DFT-PBEsol gives a (100) film of Fe₂O₃ (about 10 Å thick, with V for the outermost Fe) a ⟨dNN⟩ of 1.849 Å, a vertical distance between the top and bottom atoms of 10.56 Å and a substituent–host nearest-neighbor distance in the film of 1.761 Å.

DFT-r2SCAN gives the (010) Sn₅GeSe₆ surface (space group C2/m) (18.7 Å film) a ⟨dNN⟩ of 2.830 Å, an extent of the slab's atomic coordinates along the surface normal of 16.82 Å and a minimum distance between any two atoms of 2.590 Å.

DFT-r2SCAN predicts that the (001) Ta₅W₆Mo surface (space group Immm) (13.5 Å film) has a ⟨dNN⟩ of 2.737 Å, an extent of the slab's atomic coordinates along the surface normal of 11.33 Å and a minimum distance between any two atoms of 2.680 Å.

DFT-r2SCAN predicts that the (110) half-Heusler ScNiSb surface (6.4 Å film) has a ⟨dNN⟩ of 2.547 Å, an extent of the slab's atomic coordinates along the surface normal of 4.588 Å and a minimum distance between any two atoms of 2.456 Å.

rev-vdW-DF2 predicts that a sheet of MgSn₃O₄ (space group I4mm) (1 layer) has a ⟨dNN⟩ of 2.151 Å, a vertical distance between the top and bottom atoms of 7.022 Å and a lattice parameter a of 3.873 Å.

DFT-r2SCAN predicts that the (001) Sc₂W₂C₃ surface (space group C2/m) (10.3 Å film) has a ⟨dNN⟩ of 2.085 Å, an extent of the slab's atomic coordinates along the surface normal of 8.466 Å and a minimum distance between any two atoms of 1.919 Å.

DFT-r2SCAN gives the (110) Y₃ScIn₄ surface (space group P4/mmm) (12.9 Å film) a ⟨dNN⟩ of 3.176 Å, an extent of the slab's atomic coordinates along the surface normal of 10.66 Å and a minimum distance between any two atoms of 3.047 Å.

DFT-r2SCAN predicts that the (001) fcc Pt surface (9.8 Å film) has a ⟨dNN⟩ of 2.755 Å, an extent of the slab's atomic coordinates along the surface normal of 7.742 Å and a minimum distance between any two atoms of 2.750 Å.

DFT-r2SCAN gives the (11-20) surface of MnFe2Ni (space group P3m1) (4.9 Å film) a ⟨dNN⟩ of 2.434 Å, an extent of the slab's atomic coordinates along the surface normal of 4.418 Å and a minimum distance between any two atoms of 2.395 Å.

DFT-r2SCAN predicts that the (101) Ba₃Ti₂O₆ surface (space group I4/mmm) (3.9 Å film) has a ⟨dNN⟩ of 2.070 Å, an extent of the slab's atomic coordinates along the surface normal of 2.815 Å and a minimum distance between any two atoms of 1.775 Å.

HSE06+D3 gives a sheet of Y₂CBr₂ (space group R3̄m) (3 layers) a ⟨dNN⟩ of 2.674 Å, a vertical distance between the top and bottom atoms of 26.21 Å and a mean layer spacing of 9.862 Å.

DFT-PBEsol predicts that a (100) film of TaW₄Mo₄ (about 10 Å thick (on the ordered crystal's own axes), with Ti for the outermost Mo) has a ⟨dNN⟩ of 2.682 Å, a vertical distance between the top and bottom atoms of 7.886 Å and a substituent–host nearest-neighbor distance in the film of 2.692 Å.

DFT-PBEsol gives the (110) V₂Pt₃Zn surface (space group P4/mmm) (7.7 Å film) a ⟨dNN⟩ of 2.597 Å, an extent of the slab's atomic coordinates along the surface normal of 6.288 Å and a minimum distance between any two atoms of 2.552 Å.

DFT-r2SCAN predicts that the (10-11) surface of ScCo6Ge4Si2 (space group P6/mmm) (3.7 Å film) has a ⟨dNN⟩ of 2.287 Å, an extent of the slab's atomic coordinates along the surface normal of 4.420 Å and a minimum distance between any two atoms of 2.229 Å.

DFT-r2SCAN predicts that the (10-10) surface of Ta2NbC3 (space group P-3m1) (10.9 Å film) has a ⟨dNN⟩ of 2.119 Å, an extent of the slab's atomic coordinates along the surface normal of 9.716 Å and a minimum distance between any two atoms of 2.012 Å.

DFT-r2SCAN gives the (100) SrCoSi surface (space group P4/nmm) (9.7 Å film) a ⟨dNN⟩ of 2.476 Å, an extent of the slab's atomic coordinates along the surface normal of 8.387 Å and a minimum distance between any two atoms of 2.166 Å.

DFT-r2SCAN predicts that the (001) surface of Ta9Nb2 (space group C2/m) (10.9 Å film) has a ⟨dNN⟩ of 2.713 Å, an extent of the slab's atomic coordinates along the surface normal of 9.839 Å and a minimum distance between any two atoms of 2.566 Å.

DFT-r2SCAN gives the (110) surface of PdAsO4 (space group I41md) (6.9 Å film) a ⟨dNN⟩ of 1.829 Å, an extent of the slab's atomic coordinates along the surface normal of 6.378 Å and a minimum distance between any two atoms of 1.721 Å.

DFT-r2SCAN predicts that the (110) Sc₂AsSb surface (space group P4/mmm) (14.0 Å film) has a ⟨dNN⟩ of 2.781 Å, an extent of the slab's atomic coordinates along the surface normal of 11.99 Å and a minimum distance between any two atoms of 2.651 Å.

DFT-HSE06 gives the (100) CsNa₂TaS₄ surface (space group I4̄2m) (10.8 Å film) a ⟨dNN⟩ of 2.551 Å, an extent of the slab's atomic coordinates along the surface normal of 9.989 Å and a minimum distance between any two atoms of 2.251 Å.

DFT-r2SCAN predicts that the (112̄0) HfTa₂MoC₃ surface (space group R3m) (4.7 Å film) has a ⟨dNN⟩ of 2.061 Å, an extent of the slab's atomic coordinates along the surface normal of 3.185 Å and a minimum distance between any two atoms of 1.971 Å.

DFT-r2SCAN predicts that the (110) Ti₂MoAu surface (space group P4/mmm) (11.3 Å film) has a ⟨dNN⟩ of 2.663 Å, an extent of the slab's atomic coordinates along the surface normal of 8.996 Å and a minimum distance between any two atoms of 2.589 Å.

DFT-r2SCAN gives the (110) Sc₂IrCo surface (space group Fm3̄m) (8.9 Å film) a ⟨dNN⟩ of 2.697 Å, an extent of the slab's atomic coordinates along the surface normal of 6.830 Å and a minimum distance between any two atoms of 2.642 Å.

DFT-r2SCAN predicts that the (101̄0) CaIrSn surface (space group P6̄2m) (12.4 Å film) has a ⟨dNN⟩ of 2.754 Å, an extent of the slab's atomic coordinates along the surface normal of 11.21 Å and a minimum distance between any two atoms of 2.594 Å.

DFT-r2SCAN gives the (0001) surface of Pt2Te (space group P63/mmc) (13.0 Å film) a ⟨dNN⟩ of 2.651 Å, an extent of the slab's atomic coordinates along the surface normal of 11.59 Å and a minimum distance between any two atoms of 2.602 Å.

DFT-HSE06 gives the (100) Cd₃Zn₂SeTe₄ surface (space group I4̄m2) (8.8 Å film) a ⟨dNN⟩ of 2.655 Å, an extent of the slab's atomic coordinates along the surface normal of 7.503 Å and a minimum distance between any two atoms of 2.421 Å.

DFT-r2SCAN predicts that the (100) Ba₃Sr₂Ca surface (space group Cmmm) (16.6 Å film) has a ⟨dNN⟩ of 4.122 Å, an extent of the slab's atomic coordinates along the surface normal of 13.78 Å and a minimum distance between any two atoms of 3.982 Å.

DFT-r2SCAN gives the (101̄1) Au₃Ag₂In₃ surface (space group P6₃/mcm) (11.0 Å film) a ⟨dNN⟩ of 2.752 Å, an extent of the slab's atomic coordinates along the surface normal of 11.06 Å and a minimum distance between any two atoms of 2.701 Å.

r2SCAN+D3(BJ) gives a sheet of Sb₂S₃ (space group P2₁/m) (3 layers) a ⟨dNN⟩ of 2.521 Å, a vertical distance between the top and bottom atoms of 14.09 Å and a mean layer spacing of 5.539 Å.

DFT-HSE06 gives the (010) Sc₂Te₃ surface (space group P2₁/m) (8.1 Å film) a ⟨dNN⟩ of 2.761 Å, an extent of the slab's atomic coordinates along the surface normal of 7.232 Å and a minimum distance between any two atoms of 2.687 Å.

DFT-HSE06 gives the (010) Cu₂HgSiSSe₃ surface (space group Cm) (4.0 Å film) a ⟨dNN⟩ of 2.270 Å, an extent of the slab's atomic coordinates along the surface normal of 3.793 Å and a minimum distance between any two atoms of 2.188 Å.

DFT-PBEsol gives the (010) CoMnS₃ surface (space group P2₁/m) (11.4 Å film) (remark: doubtful) a ⟨dNN⟩ of 2.172 Å, an extent of the slab's atomic coordinates along the surface normal of 10.28 Å and a minimum distance between any two atoms of 2.076 Å.